## MgIrP (P2$_{1}$/c, monoclinic), Pt$_{\mathrm{Ir}}$, dopant: Pt, 25%
PBEsol results
electronic DOS in a window of about ±0.4 eV centered on the Fermi energy: 0.258 states/eV per atom

## Nb2TaVGe4Sb4 (I4mm)
PBEsol results
electronic DOS in a window of about ±0.4 eV centered on the Fermi energy: 0.314 states/eV per atom
E$_{mix}$ (ref. NbVGe$_{2}$Sb$_{2}$ and NbTaGe$_{2}$Sb$_{2}$, both P4mm): 6.003 meV/atom

## 2H-NbSe$_{2}$, Te$_{\mathrm{Se}}$, substituted fraction x = 1/16
rVV10 results
remark: doubtful: the cell isn't fully relaxed
electronic DOS in a window of about ±0.4 eV centered on the Fermi energy: 0.744 states/eV per atom

## LaRhGa$_{6}$ (P4/mmm, tetragonal)
PBEsol results
electronic DOS in a window of about ±0.4 eV centered on the Fermi energy: 0.331 states/eV per atom

## Zr$_{6}$FeCo$_{5}$ (Cmmm, orthorhombic)
r²SCAN results
electronic DOS in a window of about ±0.4 eV centered on the Fermi energy: 0.544 states/eV per atom
spin polarization near the Fermi level: 48.64 %
maximum atom-resolved spin moment: 1.531 Bohr magnetons

## Nb5WC3 (P3m1), Ta substituting for W, 1 in 4
HSE12s results
electronic DOS in a window of about ±0.4 eV centered on the Fermi energy: 0.298 states/eV per atom

## Mg2Au3Ag4 (C2/m), neutral Mg interstitial, 36-atom cell
mBEEF results
electronic DOS in a window of about ±0.4 eV centered on the Fermi energy: 0.260 states/eV per atom

## Y$_{2}$Ir$_{2}$O$_{7}$ (Fd$\bar{3}$m, cubic)
vdW-DF3-opt1 results
electronic DOS in a window of about ±0.4 eV centered on the Fermi energy: 0.428 states/eV per atom

## PdZn$_{8}$ (I4/mmm, tetragonal), Ag$_{\mathrm{Zn}}$ (next to 2 Pd and 10 Zn), substituted fraction x = 1/24
r2SCAN+D3(BJ)-ATM results
electronic DOS in a window of about ±0.4 eV centered on the Fermi energy: 0.223 states/eV per atom

## Fe$_{3}$Co$_{3}$Ga$_{2}$ (Pmmm, orthorhombic), Co$_{\mathrm{Ga}}^{0}$, cell size N$_{atoms}$ = 32
PBEsol results
electronic DOS in a window of about ±0.4 eV centered on the Fermi energy: 0.800 states/eV per atom
spin polarization near the Fermi level: -25.10 %
total magnetic moment per cell: 42.5 Bohr magnetons
maximum atom-resolved spin moment: 2.663 Bohr magnetons

## TaAu$_{2}$Cu (P4/mmm, tetragonal), Ta$_{\mathrm{Cu}}^{0}$, cell size N$_{atoms}$ = 32
HSE06 results
electronic DOS in a window of about ±0.4 eV centered on the Fermi energy: 0.492 states/eV per atom

## Pt$_{4}$SSe$_{5}$Te$_{2}$ (P1, triclinic), Pt$_{\mathrm{Te}}^{0}$ (site 1 of 2), cell size N$_{atoms}$ = 24
HSE06 results
electronic DOS in a window of about ±0.4 eV centered on the Fermi energy: 0.142 states/eV per atom

## Co2B (I4/mcm), Na substituting for Co, 1 in 16
r2SCAN+rVV10 results
electronic DOS in a window of about ±0.4 eV centered on the Fermi energy: 0.674 states/eV per atom
spin polarization near the Fermi level: -61.52 %
total magnetic moment per cell: 19.3 Bohr magnetons
maximum atom-resolved spin moment: 1.528 Bohr magnetons

## CoRuPt2Ni6Al6 (Imm2)
r²SCAN results
electronic DOS in a window of about ±0.4 eV centered on the Fermi energy: 0.601 states/eV per atom
E$_{mix}$ (ref. CoPtNi$_{3}$Al$_{3}$ and RuPtNi$_{3}$Al$_{3}$, both Amm2): 0.353 meV/atom

## Y$_{4}$RuIr$_{2}$ (R$\bar{3}$m, rhombohedral), Y$_{\mathrm{Ir}}^{0}$, cell size N$_{atoms}$ = 28
PBEsol results
electronic DOS in a window of about ±0.4 eV centered on the Fermi energy: 0.580 states/eV per atom

## Ni12Sn3Sb (P4/mmm)
LDA results
electronic DOS in a window of about ±0.4 eV centered on the Fermi energy: 0.644 states/eV per atom